Calculated properties

Task: estimate the PBE result for YCoC2 (Amm2).
Answer: formation energy -0.4 eV per atom